Q: What does vdW-DF-C09 give for a (110)-oriented Ni8Sb surface (space group I4/mmm, No. 139) (10.6 Å thick layer)?
A: The magnetization M is 0.24 μB/atom.

Q: What does PBEsol give for FeIrB (space group Fdd2)?
A: The DOS within ~0.4 eV of EF is 0.656 states/eV per atom, the spin polarization ratio near the Fermi energy is -31.28 %, the Voigt–Reuss–Hill shear modulus is 84.03 GPa, the Young's modulus E in the Hill approximation is 224.7 GPa, the maximum spin magnetic moment on a single atom is 2.287 μB and the νH is 0.337.